First-principles data

[MN15-L] BaCdAsF in P4/nmm, tetragonal, +1.5% uniaxial strain along [001]: electron band mass = 0.27 m0
[DFT-r2SCAN] KAg2PCl6 in R3, rhombohedral: hole conductivity effective mass (directional harmonic mean) = 2.357 m0
[Stillinger-Weber (force field)] ordered Cd0.75Hg0.25Se0.625Te0.375 in P3m1, trigonal (remark: without LO-TO splitting): highest optical phonon frequency at Γ = 247 cm-1
[DFT-HSE06] Ga4Al2AsSb5 in C2, -1% biaxial strain in the (001) plane (remark: doubtful): electron band mass = 0.16 m0
[PBEsol+D3] defect chalcopyrite HgIn2Te4 in I-4: hole conductivity effective mass (directional harmonic mean) = 0.110 m0
[PET-OMat-S (machine-learned potential)] ordered Ta1.75Nb0.25Au in I4mm, tetragonal: E_form = -0.12 eV/atom
[rev-vdW-DF2] CrPd2O6 in C2/m, monoclinic, spins alternating (110) planes: V/N = 11.4 Å³/atom
[DFT-r2SCAN] Hf3ZrS8 in Pmmm: V/N = 20.0 Å³/atom